First-principles data

- tetragonal NiPtSi in P4/nmm, no. 129: r²SCAN density 12.35 g/cm3, energy above the lowest-energy combination of other phases -7 meV per atom, atomisation energy per atom 5.66 eV/atom, DOS at the Fermi level 0.11 per eV per atom
- monoclinic Ag3Al5S9 in Cc, no. 9: r2SCAN+rVV10 density 3.48 g/cm3, energy above the lowest-energy combination of other phases 55 meV per atom, atomisation energy per atom 4.24 eV/atom
- Ca2SnGeN4 in I-4: GGA-PBEsol density 4.77 g/cm3, energy above the lowest-energy combination of other phases 44 meV per atom
- monoclinic Cs20Li2Cu8GeNb8MoTe40 in C2, no. 5: r²SCAN density 4.67 g/cm3, energy above the lowest-energy combination of other phases 13 meV per atom, atomisation energy per atom 3.34 eV/atom
- ScHf3C4 in I4/m: r²SCAN density 10.41 g/cm3, energy above the lowest-energy combination of other phases 46 meV per atom, atomisation energy per atom 7.61 eV/atom, DOS at the Fermi level 0.29 per eV per atom
- AcSCl in R-3m: r2SCAN+rVV10 density 5.58 g/cm3, energy above the lowest-energy combination of other phases 0 meV per atom, atomisation energy per atom 5.48 eV/atom
- monoclinic La2MgPdO6 in P2_1/c, no. 14: r²SCAN density 6.80 g/cm3, energy above the lowest-energy combination of other phases -72 meV per atom, atomisation energy per atom 5.77 eV/atom
- MoP2 in Cmc21: r²SCAN density 5.92 g/cm3, energy above the lowest-energy combination of other phases -21 meV per atom, atomisation energy per atom 4.69 eV/atom, DOS at the Fermi level 0.17 per eV per atom